According to diffusion Monte Carlo on cohesion (with LDA's fixed nodes), Na3BP2 (P2_1/c) has a cohesive energy by diffusion Monte Carlo of 3.12 eV per atom.
According to diffusion Monte Carlo on cohesion (with LDA's fixed nodes), LiCaAs (Pnma) has a cohesive energy by diffusion Monte Carlo of 3.35 eV per atom.
According to diffusion Monte Carlo on cohesion (with LDA's fixed nodes), Y2S3 (yttrium sulfide) (R-3c) has a cohesive energy by diffusion Monte Carlo of 5.91 eV per atom. Experimentally, Y2S3 (P21/m) has a cohesive energy of 5.91 eV per atom (heats of formation).
At the diffusion Monte Carlo on cohesion (with LDA's fixed nodes) level, KRbS (Pnma) shows a cohesive energy by diffusion Monte Carlo of 2.83 eV per atom.
At the diffusion Monte Carlo on cohesion (with LDA's fixed nodes) level, AlNa3As2 (Ibam) shows a cohesive energy by diffusion Monte Carlo of 2.75 eV per atom.
At the diffusion Monte Carlo on cohesion (with LDA's fixed nodes) level, SrZrF6 (strontium hexafluorozirconate) (Cmme) shows a cohesive energy by diffusion Monte Carlo of 5.792 eV per atom.
At the diffusion Monte Carlo on cohesion (with LDA's fixed nodes) level, Ni2In-type rubidium sulfide (P6_3/mmc) shows a cohesive energy by diffusion Monte Carlo of 2.68 eV per atom. When Rb2S (Fm-3m) is measured, the cohesive energy is 2.75 eV per atom (heats of formation).
At the diffusion Monte Carlo on cohesion (with LDA's fixed nodes) level, Mg3P2 (magnesium phosphide) (P-3m1) shows a cohesive energy by diffusion Monte Carlo of 3.03 eV per atom.
According to diffusion Monte Carlo on cohesion (with LDA's fixed nodes), perovskite sodium antimonate has a cohesive energy by diffusion Monte Carlo of 4.21 eV per atom.
According to diffusion Monte Carlo on cohesion (with LDA's fixed nodes), α'-strontium orthosilicate has a cohesive energy by diffusion Monte Carlo of 6.028 eV per atom.
At the diffusion Monte Carlo on cohesion (with LDA's fixed nodes) level, hilgardite-1A (Ca2B5O9Cl·H2O) shows a cohesive energy by diffusion Monte Carlo of 6.00 eV per atom.
At the diffusion Monte Carlo on cohesion (with LDA's fixed nodes) level, Zr3SiO8 (I-42m) shows a cohesive energy by diffusion Monte Carlo of 7.32 eV per atom.